At the r2SCAN+rVV10 level, an N atom (in C8H23HfN4; bonded to 2 C and Hf; one of 2 alike) of the adsorbed product of the step O-Hf(NEtMe)3* + Me2NNH2 → O-Hf(NEtMe)2(NHNMe2)* + HNEtMe (earlier: Hf(NEtMe)4 binds at O-H and loses NEtMe as HNEtMe) on (101) face of alpha-cristobalite SiO2 carrying 4.9 hydroxyls per square nanometre as single silanols (adsorption density 0.61 nm⁻²) (remark: the product may have lower forms) shows a shortest N–C bond length of 1.45 angstrom, a d_max(N–C) of 1.46 angstrom, a N-Hf bond distance of 2.03 angstrom and a vertical distance above the highest heavy atom of the adsorbate-free surface of 2.6 angstrom.